* gaseous MoCpCl2, name: dichloro(cyclopentadienyl)molybdenum: ωB97M-V//ωB97X-D3(BJ) (remark: not checked against measurements) VIE 7.68 eV, adiabatic IP 7.35 eV, vertical EA 1.60 eV, adiabatic electron affinity 1.78 eV, vertical detachment energy of the anion 1.94 eV
* gaseous GeMe2F, name: fluorodimethylgermanium: B2GP-PLYP-D3(BJ)//ωB97X-D3(BJ) (remark: not checked against measurements) VIE 8.14 eV, adiabatic IP 7.00 eV, vertical EA 0.99 eV, adiabatic electron affinity 1.70 eV, vertical detachment energy of the anion 2.22 eV
* gaseous GaHBr2, name: dibromohydridogallium: r²SCAN-D4//ωB97X-D3(BJ) (remark: this method's mean absolute error is over its lab check's limit) VIE 10.27 eV
* gaseous Li(allyl), name: (allyl)lithium: r²SCAN-D4//ωB97X-D3(BJ) (remark: not checked against measurements) VIE 6.73 eV, adiabatic IP 6.34 eV
* gaseous CoOF, name: fluorooxocobalt: PBE0-D3(BJ)//ωB97X-D3(BJ) (remark: not checked against measurements; the double hybrid and the other functionals disagree) VIE 11.61 eV
* gaseous SiCl(NH3), name: amminechlorosilicon: CCSD(T)//ωB97X-D3(BJ) (remark: not checked against measurements) VIE 6.31 eV, adiabatic IP 6.15 eV, EA (adiabatic, anion made up of loosely associated fragments) 0.64 eV, VDE (fragmented anion, loosely held together) 1.63 eV
* gaseous CH2ClI, name: chloroiodomethane: CCSD(T)//ωB97X-D3(BJ) VIE 9.73 eV, adiabatic IP 9.73 eV
* gaseous SnH2(AsH3), name: (arsine)dihydridotin: B2GP-PLYP-D3(BJ)//ωB97X-D3(BJ) (remark: not checked against measurements) VIE 8.04 eV, adiabatic IP 7.48 eV, adiabatic electron affinity 0.69 eV, vertical detachment energy of the anion 1.12 eV
* gaseous MgI(OH), name: hydroxoiodomagnesium: r²SCAN-D4//ωB97X-D3(BJ) (remark: not checked against measurements) VIE 9.34 eV, adiabatic IP 9.26 eV, vertical EA 0.32 eV, adiabatic electron affinity 0.94 eV, vertical detachment energy of the anion 1.73 eV
* gaseous nPrOH, name: 1-propanol: B2GP-PLYP-D3(BJ)//ωB97X-D3(BJ) VIE 10.67 eV, adiabatic IP 9.77 eV
* gaseous TaMeCl, name: chloro(methyl)tantalum: B2GP-PLYP-D3(BJ)//ωB97X-D3(BJ) (remark: not checked against measurements; a ground state's spin is unsure) VIE 7.29 eV, adiabatic IP 6.93 eV, vertical EA 1.07 eV, adiabatic electron affinity 1.23 eV, vertical detachment energy of the anion 1.37 eV
* gaseous GaO(OH), name: hydroxooxogallium: ωB97M-V//ωB97X-D3(BJ) (remark: not checked against measurements) VIE 10.09 eV, adiabatic IP 9.85 eV, vertical EA 0.51 eV, adiabatic electron affinity 1.28 eV, vertical detachment energy of the anion 2.51 eV